DFT results

With TM, we obtain for Ag substituting for Ir (next to 4 Ir and 8 Ta) in Ta3WIr4 (Pmmm) (1 in 16) (remark: doubtful: it includes the strain energy of another functional's geometry) a substitution energy of 1.89 eV.
Calculations on a neutral Cu vacancy (site 1 of 3) in CaCu12 (C2/m) (26-atom cell, Ca-rich) with PET-OMat-S (machine-learned potential) yield a formation energy E$_{f}$ of 0.98 eV.
With PET-OMat-S (machine-learned potential), we obtain for ScInMnSe$_{3}$ (Cmcm) (remark: not the ground state; without LO-TO splitting) a maximum zone-center phonon frequency (no LO-TO splitting) of 268 cm-1.
With rVV10, we obtain for a sheet of VSe2 (P-6m2) (2 layers) a magnetic moment of 0.32 Bohr magnetons per atom.